Computed values

LaMoO4 (C2/c) | r2SCAN+U | largest spin moment within a sphere 0.48 μB
OsCl2F2 (Cmmm) | r2SCAN+rVV10 | largest spin moment within a sphere 0.90 μB
V2RhPd3 (Pmm2) | r²SCAN | largest spin moment within a sphere 1.45 μB
Fe4O4(AsO4)3 (P-43m) | r2SCAN+U | largest spin moment within a sphere 3.37 μB | best other order less best altermagnet -135 meV per magnetic atom